Crystal  Symmetry  Method  Mixing energy relative to GaP and GaSb in the F-43m structure [meV/atom]
Ga2SbP  P-4m2  PET-OMAD-S+D3(BJ) (machine-learned potential)  56.74
ordered GaSb₀.₁₂₅P₀.₈₇₅  F-43m, #216  PET-OMAD-S+D3(BJ) (machine-learned potential)  32.05